Computed values

CsScO2 (P63/mmc); WC; hole mass (harmonic mean over directions) 0.999 m_e
MgPb₂SnTe₂S₂ (P2/m); DFT-HSE06 (remark: doubtful: the gap is so narrow that the bands may be inverted); hole mass (harmonic mean over directions) 0.086 m_e
AgAl₂Se₃I (Cm); DFT-r2SCAN; hole mass (harmonic mean over directions) 1.077 m_e
SrPtTeO₆ (P312); DFT-r2SCAN; hole mass (harmonic mean over directions) 3.195 m_e
ordered K₀.₇₅Rb₀.₂₅F (Cmmm); DFT (LDA) (remark: doubtful); hole mass (harmonic mean over directions) 2.911 m_e
GaAl₃As₃Bi (R3m); r2SCAN-L; hole mass (harmonic mean over directions) 0.146 m_e
K₄H₃F (I4/mmm); HLE17; hole mass (harmonic mean over directions) 4.357 m_e
SrMgO2 (P4/nmm); DFT-PBEsol (remark: doubtful); hole mass (harmonic mean over directions) 1.425 m_e
Ba₃STe₂ (I4/mmm); DFT (LDA); hole mass (harmonic mean over directions) 0.336 m_e
YSc₂AlInN₅ (Cm); DFT-r2SCAN; hole mass (harmonic mean over directions) 0.710 m_e; highest zone-centre vibration of the computed cell 657.7 cm⁻¹
NaPbSeI (R3m); rMS-RPBEl; hole mass (harmonic mean over directions) 0.974 m_e
SrPbC₄N₄S₄ (C2); DFT-PBEsol (remark: doubtful); hole mass (harmonic mean over directions) 1.000 m_e
LuSb2O4Cl (P4/mmm); DFT-PBEsol; hole mass (harmonic mean over directions) 0.742 m_e; shear modulus (Hill average) 49.18 GPa; Young's modulus (Hill average) 124.7 GPa; elastic constant C11 199.8 GPa; elastic constant C12 114.0 GPa
YAlCO (R-3m); DFT (LDA); hole mass (harmonic mean over directions) 0.406 m_e
copper indium aluminum telluride Cu₂InAlTe₄ (I-42m); DFT-PBEsol; hole mass (harmonic mean over directions) 0.121 m_e; shear modulus (Hill average) 23.01 GPa; Young's modulus (Hill average) 60.52 GPa; elastic constant C11 73.19 GPa; elastic constant C12 44.95 GPa
silver cadmium gallium selenide AgCd₂GaSe₄ (I-42m); r2SCAN+D3(BJ)-ATM; hole mass (harmonic mean over directions) 0.277 m_e